* cubic indium phosphide (#216), Pd replacing In, spin-polarized, total moment 2 μB at charge state -1 and 1 μB at charge state -2: hybrid DFT (HSE06) (remark: the spin is unsure; such values missed their lab check) E_rel (q = -1, from the q = -2 geometry) 0.18 eV, Huang–Rhys S of the final charge state -1 after a vertical transition at the geometry of charge state -2 13, effective phonon energy ħΩ in charge state -1, along the -1/-2 configuration coordinate 12 meV, E_rel (q = -2, from the q = -1 geometry) 0.16 eV, Huang–Rhys S of the final charge state -2 after a vertical transition at the geometry of charge state -1 12, effective phonon energy ħΩ in charge state -2, along the -1/-2 configuration coordinate 12 meV
* α-AlF₃(011̄2), five-coordinated site, ligand transfer F* + SiCl(CH3)3 → Cl* + SiF(CH3)3, which hands Cl to a top Al atom (originally bonded to 5 F), 1.92 nm² surface cell: HSE06-D3(BJ)//r2SCAN+rVV10 (remark: not checked against measurements; the ligand ends on another atom) energy of reaction between the separated reactants and the separated products -0.05 eV, desorption energy (E_des) of the gas-phase product 1.04 eV
* hexagonal Ru (ruthenium) (#194), (0001) cleavage through a layer of substitutional Pt on Ru sites, Pt coverage 3.95 atoms nm⁻² or 1 per 4 primitive 1×1 cells, no net cell charge, cleavage through a 2.13 Å interlayer gap: PBEsol on rescaled r2SCAN geometries (remark: not checked against measurements) energy per unit cross-sectional area to cleave into two relaxed surfaces 5.61 J/m²
* cubic Al₃Sc (scandium trialuminide) (#221), randomly distributed Sb_Al substitutional defects, c = 2.9/100 per lattice site, or 4% relative to Al sites only, static ions, directional average: r2SCAN + Kubo-Greenwood on PBEsol geometries (remark: the extrapolation to zero broadening is over 20% unsure) ρ0 8.4 μΩ-cm, ratio of residual resistivity ρ0 to defect content 2.9 μΩ cm per % of sites
* single Ta atom adsorbed at an A-type, square-microfaceted step of Os(0001): r2SCAN+rVV10 (remark: this method missed its lab check on barriers) upper-terrace diffusion barrier (hopping) 0.605 eV, edge-diffusion activation barrier at the lower step edge (hop mechanism) 1.211 eV, downhill hopping barrier across the step, from the upper edge 1.272 eV, EES (hopping), descent saddle relative to terrace saddle 0.840 eV, interlayer diffusion barrier by the exchange (push-out) mechanism, from the upper step edge 0.890 eV, saddle-point energy for step descent by exchange relative to the terrace-diffusion saddle point 0.458 eV
* thermal atomic layer deposition of Pt on Pt(111) using Pt(CH₃)₂(cod) followed by O₂ and then NH₃, doses: 10 Pa for 2 s then 100 Pa for 10 s then 100 Pa for 10 s, with 5 s purges, cod: 1,5-cyclooctadiene: a mean-field microkinetic model on RPBE//rev-vdW-DF2 (worse than guessing on published processes) (remark: this model missed its lab check; the precursor already loosens a ligand as it lands; the model has no sink for the precursor's carbon, so any that stays limits growth; etching; that may be false, as this functional puts deposition too far uphill) net Pt GPC at 300 °C -0.22 atoms/nm²
* amorphous InZnO_x (In/Zn = 2/1), Zn atom (bonded to 3 O; to 4 O without the defect; 2.39 Å from the defect) at an O vacancy with one H 3.1 Å away (charge -1; as H on metal; the missing O was bonded to 3 In; the metals nearest to the vacant site are In at 1.5 Å, In at 2.1 Å, In at 2.4 Å, Zn at 2.4 Å and In at 3.6 Å): LAK on r2SCAN geometries (remark: such values missed their lab check; a learned potential made the glass; it may ionize in a larger cell; metals trap two of the electrons, and in HSE06 such forms are almost never as stable as charge +1; includes a lasting rearrangement of the glass) ⁶⁷Zn quadrupolar coupling constant C_Q 46.5 MHz
* scission of Al(CH₃)BrCl* into AlBrCl* and CH₃* on Al-terminated ZrAl₃ (110) in the D0₂₃ (ZrAl3-type) structure: rev-vdW-DF2 aluminum-carbon distance in the activated complex (bond being broken) 2.58 Å, magnitude of the imaginary vibrational wavenumber at the saddle point, slab kept rigid 109 cm⁻¹, net QTAIM charge on the adsorbate in the transition state -1.35 e, zero-point vibrational energy correction to the forward reaction barrier -0.01 eV
* film of HfO₂ on SiO₂-covered Si(001), Hf atom (bonded to 5 O at 1.91 to 2.17 Å; 2.5 Å from the defect's centre; at the SiO2/HfO2 interface nearest the channel's upper face) at an O vacancy (charge 0; 0.9 Å into the amorphous SiO2 from the SiO2/HfO2 interface nearest the channel's upper face) in a stack: r2SCAN ΔSCF on HSE06 geometries (remark: atoms' shifts narrowly missed their lab check; one small model of the interface; includes a wider rearrangement of the stack; its carriers may lie in a trap of the stack's own; atoms move off their sites; a lower structure may be missing; without the defect, a final state kept from drawing electrons into an empty level; a final state kept from drawing electrons into an empty level; the frozen core made Hf's shifts 21% too large in test molecules) Hf 4f core-level shift relative to the same atom in the defect-free structure 0.18 eV
* amorphous-phase InGaZnO₄, O atom (bonded to 2 Ga and 1 Zn; 3.20 Å from the defect) at an O vacancy with one H 2.1 Å away (charge -1; as H on metal; the missing O was bonded to 1 Ga and 2 Zn; the metals nearest to the vacant site are Zn at 1.4 Å, Ga at 1.6 Å, Zn at 2.8 Å, Zn at 3.4 Å and Zn at 3.6 Å): HSE06 on r2SCAN geometries (remark: such values missed their lab check; a learned potential made the glass; metals trap two of the electrons, and in HSE06 such forms are almost never as stable as charge +1) ¹⁷O quadrupolar coupling constant C_Q 4.68 MHz
* bulk MnCl2 (R-3m), etch reaction MnCl2(s) + HCOOH(g) → MnCl(HCOO)(g) + HCl(g): rev-vdW-DF2//r2SCAN+rVV10 (remark: only r2SCAN+rVV10 has a lab check's verdict) overall reaction energy per atom removed 2.15 eV
* N₂O* → N₂* + O*, Ir(111), 2.5 Me-amd nm⁻² precoverage, 1.61 nm² cell, Me-amd: N,N'-dimethylacetamidinate: RPBE//rev-vdW-DF2 (remark: not checked against measurements) reaction energy with each species adsorbed separately -1.94 eV
* adsorbate-free Si(111) (2×2) surface with adatoms and rest atoms, surface Si atom (bonded to 3 Si, and to C of the adsorbate; 1.1 Å below the adsorbate-free surface's top heavy atom) beside intact adsorbed acetic acid, adsorbed at a surface density of 0.65 × 10¹⁴ per cm²: r2SCAN ΔSCF on r2SCAN+rVV10 geometries (remark: the real surface's full reconstruction is left out; at best metastable, as a reacted form is lower; a bond of the surface opens) binding energy Eb of the silicon 2p3/2 level with respect to the vacuum level of the surface without adsorbates (calibrated to one measured line) 104.29 eV, EB(Si 2p3/2) − EB(substrate Si 2p3/2) 0.22 eV, initial-state contribution to the substrate-referenced silicon 2p3/2 binding-energy shift 0.03 eV, final-state (screening) contribution to the Si 2p3/2 binding energy shift from the substrate line 0.19 eV
* hydroxylated beta-Ga₂O₃ (010) surface with 5.8 terminal and 5.8 bridging OH groups per square nanometre, reaction O-H* + Sn(OMe)4 → O-Sn(OMe)3* + MeOH (first ligand exchange), 1.37 nm² surface cell: rev-vdW-DF2//r2SCAN+rVV10 (remark: r2SCAN+rVV10 missed its lab check on barriers; a higher saddle may lie on the way; other bonds change too) activation energy from the adsorbed state 1.30 eV
* Ti adatom on a free-standing 1T-PtS₂ monolayer with a nearest-neighbour S divacancy across the layer, one vacancy in the top and one in the bottom face: rev-vdW-DF2 on r2SCAN+rVV10 geometries (remark: not checked against measurements; may not be converged; the empty opening is metastable; a lower state that displaces an atom of the sheet isn't counted) activation energy for penetration of the sheet from its lowest-energy site 0.47 eV
* Ge (germanium) (#227), ordered substitutional alloy with Al occupying 1/16 of the Ge sites, electrically neutral F4̄3m cell of Ge₁₅Al, shear loading along [112̄] on (111), fully relaxed apart from the imposed shear: DFT (r2SCAN) E_strain at shear strain γ = 1.4% 0.5 meV per atom, E_strain at shear strain γ = 3.5% 3.0 meV per atom, E_strain at shear strain γ = 7% 11.9 meV per atom, E_strain at shear strain γ = 10.5% 26.4 meV per atom, E_strain at shear strain γ = 14% 46.1 meV per atom, E_strain at shear strain γ = 17.5% 70.5 meV per atom
* SiCl₃ adsorbed on the Si-terminated Mo₃Si(110) surface precovered with 5.9 Si atoms/nm², surface cell area 1.35 nm²: rev-vdW-DF2 q_ads (Bader) -0.45 e, adsorption-induced work function change 0.55 eV, highest harmonic wavenumber of the adsorbate 457 cm⁻¹
* CO loss from adsorbed Rh(hfac)(CO)₂, Rh(hfac)(CO)₂* → Rh(hfac)(CO)* + CO*, on Rh(111) at an Zn precoverage of 15.9 nm⁻², 1.57 nm² cell, hfac: hexafluoroacetylacetonate: r2SCAN+rVV10//rev-vdW-DF2 (remark: the same calculation in rev-vdW-DF2 missed its lab check on clean surfaces' barriers; the barrier may be too high, as the path starts above the reactants' lowest state; the slab's lower magnetic state isn't used) activation energy (Ea) relative to the adsorbed reactant state 1.10 eV, TS energy vs. gas-phase reactant -0.47 eV, transition-state destabilisation relative to the clean surface, both energies referenced to the gas (positive = less stable) 3.35 eV
* HfZrO₄ (HZO) (#7), H at an interstitial site complexed with Ta replacing Hf, polar orthorhombic phase, Hf and Zr in alternate (001) planes, charge +1, spin 1/2, about C1 symmetry, nucleus: Ta with 7 O at 2.01 to 2.31 Å, part of the defect and with the most spin: PBEsol on HSE06 geometries (remark: transition-metal guests' couplings missed their lab check; this charge is never the stable one; much of the isotropic part may be the PAW potential's error; the PAW potential made test molecules' isotropic parts too large; the orbital term is left out, and may be large; the isotropic part lacks core polarization) Fermi contact term of the ¹⁸¹Ta hyperfine coupling -230 MHz
* perovskite SrZrO3 with 2 Ga for Zr and 1 O vacancy in 8 formula units, lowest arrangement found, stress-free, space group Amm2, pseudocubic axes a ≤ b ≤ c: DFT (PBEsol) (remark: not checked against measurements; its symmetry isn't settled; includes local shifts around the defects) average a-axis polar displacement of zirconium atoms 0.010 Å, average polar displacement of Zr along b 0.010 Å, average polar displacement of Zr along c 0.000 Å
* amorphous SiO₂ capacitor with TiN(001) electrodes and 1.7 excess O atoms per nm², interstitial H (3.2 Å into the electrode from the electrode's outer plane; nearest its centre are H at 0.0 Å, Ti at 1.7 Å and Ti at 1.8 Å) in a stack: PBEsol on r2SCAN geometries (remark: atoms' shifts narrowly missed their lab check; one small model of the interface) defect-induced initial-state Ti 2p CLS of a single atom at 3.5 Å from the centre of the defect 0.10 eV
* amorphous indium gallium zinc oxide with an atomic ratio of In:Ga:Zn = 1:4:1, O atom (bonded to 1 In, 1 Ga and 1 Zn; 3.89 Å from the defect) at interstitial H (charge -1; as a hydroxyl; nearest metals Ga at 2.4 Å, Ga at 2.5 Å, Ga at 2.6 Å, Ga at 3.0 Å and In at 3.1 Å): LAK on r2SCAN geometries (remark: such values missed their lab check; a learned potential made the glass; metals trap two of the electrons, and in HSE06 such forms are almost never as stable as charge +1) ¹⁷O quadrupolar coupling constant C_Q 4.53 MHz
* an N dangling bond (backed by two Si) near the interface of Si3N4 on Si(001), 1.6 Å into the amorphous Si3N4 from interface 1, total charge 0, reaction: N-H → bare N + H in a nearby bond: r2SCAN + transition-state theory with a kT/h prefactor (remark: one path at one site in one model; the bonds that change differ from those named; the products have a lower arrangement; not checked against measurements) log10 kr (s⁻¹, ZPE-corrected, T = 125 °C) 5.7, log10 kr (s⁻¹, ZPE-corrected, T = 400 °C) 8.9
* Ta in place of one Co atom 4.0 Å below the ferromagnetic Co(0001) surface: r2SCAN+rVV10 on rescaled rev-vdW-DF2 geometries (remark: the same calculation in rev-vdW-DF2 missed its lab check on pure metals) reaction energy for substituting Ta for Co, consuming solid Ta and forming ferromagnetic solid Co 0.52 eV
* wurtzite AlN (P63mc), Be on Al's site next to Ge on Al's site, charge -1, spin 1/2, about Cs symmetry, nucleus: Al with 4 N at 1.89 to 1.90 Å, 5.19 Å from the atom with the most spin, mean of 2 alike: DD-PBE0 on HSE06 geometries (remark: this charge is never the stable one) aluminum-27 nuclear quadrupole coupling eQV_zz/h 1.91 MHz, local spin population from Voronoi analysis 0.005 electrons
* amorphous ZrO₂ capacitor with TiN(001) electrodes and 5.2 excess O atoms per nm², Ti atom (bonded to 6 N at 1.78 to 2.40 Å; bonded to the added N; in the electrode's outer plane) at N on O's site (2.0 Å into the amorphous ZrO2 from the electrode's outer plane) in a stack: LAK ΔSCF on r2SCAN geometries (remark: atoms' shifts narrowly missed their lab check; one small model of the interface) Fermi-level-referenced Ti 2p3/2 binding energy (calibrated with one measured line) 455.45 eV, Ti 2p BE shift vs. the mean BE inside the defect-free electrode 0.49 eV
* BN (F-43m), Fe on B's site, charge -1, spin 2, about D2d symmetry, nucleus: B with 4 N at 1.50 to 1.59 Å, 2.6 Å from the atom with the most spin, mean of 8 alike: hybrid DFT (HSE06) e²qQ/h for ¹¹B -0.62 MHz, electric field gradient asymmetry parameter 0.52, local spin population from Voronoi analysis 0.011 electrons, s-projected spin magnetization within the atom's PAW sphere 0.001 electrons
* alpha-alumina (#167), Mg replacing Al, charge -1, C3 symmetry, atom: the defect's Mg, with 6 O as neighbours: RPBE at r2SCAN's lattice Einstein frequency along the stiffest axis (all other atoms fixed) 454 cm⁻¹
* rhombohedral bismuth telluride, Ta at an interstitial site: DD-RSH-CAM (remark: a lower state may be missing; a charge may not be stable; a further charge may be stable; this method missed its lab check) most positive stable charge 4 e
* V_In defect in the interface region of Al₂O₃ on In₀.₅Ga₀.₅As(110), 7.0 Å from interface 2 on the In₀.₅Ga₀.₅As side, lower In₀.₅Ga₀.₅As (110) abutting Al₂O₃, 4×As coordination: hybrid DFT (HSE06) (remark: one site in one model; the defect moves or rebonds away from this site; this method missed its lab check) thermodynamic transition level ε(+1/-2) relative to the valence band maximum of amorphous Al₂O₃ 3.82 eV, conduction band minimum of amorphous Al₂O₃ minus the (+1/-2) charge transition level 1.62 eV
* amorphous InGaO_x (In/Ga = 2/1), O atom (bonded to 4 In at 2.11 to 2.25 Å), quenched sample no. 5, free of defects: DFT (r2SCAN) (remark: such values missed their lab check; a learned potential made the glass) ¹⁷O quadrupolar coupling constant C_Q -2.33 MHz, quadrupolar asymmetry parameter ηQ 0.47
* Q³ α-cristobalite SiO₂(101) surface (4.9 SiOH nm⁻²), band of the Hf-N stretch of N bonded to two C and Hf (mixed with the skeletal bend at N bonded to two C and Hf; symmetric N-C stretch of CH3 bonded to N; one mode per cell) at the reacting site before the step O-Hf(C5H5)(NMe2)(OH)* + H2O → O-Hf(C5H5)(OH)2* + HNMe2 (earlier: HfCp(NMe2)3 binds at O-H and loses NMe2 as HNMe2, then H2O replaces the grafted group's NMe2 with OH, releasing HNMe2), cell area 1.6 nm²: DFT (PBEsol) average length of the bonds undergoing the stretching vibration 2.047 Å